Computed values

When tetragonal SrPtIn3 (space group No. 107) is calculated with anisotropic Eliashberg theory in r2SCAN, the superconducting transition temperature from anisotropic Eliashberg theory with the r2SCAN functional is 0.5 K.

We ran anisotropic Eliashberg theory in r2SCAN on tetragonal SrZnIn3 (space group No. 107) and found that its superconducting transition temperature from anisotropic Eliashberg theory with the r2SCAN functional is 0.0 K.